Q: What does transition-state theory on ωB97M-V//r2SCAN+rVV10 with a CCSD(T) cluster correction give for the reaction SiHCl3(g) + H* → SiHCl2* + HCl(g) (exchange with a surface group; the two bonds swap partners) at a surface Si atom on (2×1) phase of H-covered Si(001) (2.36 nm² cell) (remark: not checked against measurements)?
A: The log10 of the reaction rate per free site in s⁻¹ from the gas at 1 Torr and 400 °C is -11.8, the log10 of the reaction rate per free site in s⁻¹ from the gas at 1 Torr and 600 °C is -8.5, the log10 of the reaction rate per free site in s⁻¹ from the gas at 1 Torr and 800 °C is -6.4, the log10 of the reaction rate per free site in s⁻¹ from the gas at 1 Torr and 1000 °C is -5.0, the log10 of the rate coefficient in s⁻¹ for crossing the barrier out of the adsorbed state at 400 °C is -3.2 and the log10 of the rate coefficient in s⁻¹ for crossing the barrier out of the adsorbed state at 600 °C is 0.5.